Computed values

With r²SCAN, we obtain for the H-terminated diamond(001)–VCoSi interface a specific interfacial energy of 2.64 J/m2.